{"compound": "low-density non-crystalline InGaZnO4 (mass density 5.24 g/cm³)", "system": "Ga atom (bonded to 4 O; 3.59 Å from the defect) at interstitial H (charge -1; as a hydroxyl; nearest metals Zn at 2.4 Å, In at 2.6 Å, In at 3.0 Å, Ga at 3.2 Å and Ga at 3.2 Å)", "method": "HSE06 on r2SCAN geometries", "remark": "such values missed their lab check; a learned potential made the glass; metals trap two of the electrons, and in HSE06 such forms are almost never as stable as charge +1; includes a lasting rearrangement of the glass", "quadrupole interaction constant C_Q of the ⁷¹Ga nucleus [MHz]": 20.6}